formula  system  method  remark  A$_{iso}$(¹³⁹La) [MHz]  axial component T of the ¹³⁹La A-tensor (A∥ = a$_{iso}$ + 2T) [MHz]
A-type lanthanum sesquioxide  germanium-on-lanthanum substitution adjacent to a nitrogen-on-oxygen substitution, charge +1, spin 1/2, on the O site with 4 La at a mean 2.39 Å, about C1 symmetry, nucleus: La with 7 O at 2.40 to 2.75 Å, 4.98 Å from the atom with the most spin  HSE06  this charge is never the stable one; the isotropic part lacks core polarization  22.6  5.86